Calculated properties

At the SCAN level, ordered Hf0.375Zr0.625Si in Pm, No. 6 (remark: doubtful: it includes the strain energy of another functional's geometry) shows a formation energy from the elements of -0.9 eV atom⁻¹.